Computed values

| compound | symmetry | theory | result |
|---|---|---|---|
| Ti4ZnSnC2 | P-6m2, hexagonal | DFT-r2SCAN | stiffness matrix element C11 299 GPa; stiffness matrix element C12 79.5 GPa; stiffness matrix element C13 61.7 GPa; stiffness matrix element C33 258 GPa; stiffness matrix element C44 77.5 GPa |
| BiSb3Se6 | P21/m | r2SCAN+rVV10 | stiffness matrix element C44 3.2 GPa; stiffness matrix element C55 9.1 GPa; stiffness matrix element C66 22.1 GPa; stiffness matrix element C15 5.9 GPa; stiffness matrix element C25 4.1 GPa; stiffness matrix element C35 -1.9 GPa |
| ThTe3 | P2_1/m, monoclinic | r2SCAN+rVV10 | stiffness matrix element C11 67.6 GPa; stiffness matrix element C12 13.2 GPa; stiffness matrix element C13 9.5 GPa; stiffness matrix element C22 69.2 GPa; stiffness matrix element C23 17.8 GPa; stiffness matrix element C33 35.5 GPa |
| In2Te3 | I41md | r2SCAN+rVV10 | stiffness matrix element C11 38.0 GPa; stiffness matrix element C12 9.8 GPa; stiffness matrix element C13 5.7 GPa; stiffness matrix element C33 23.3 GPa; stiffness matrix element C44 10.3 GPa; stiffness matrix element C66 1.6 GPa |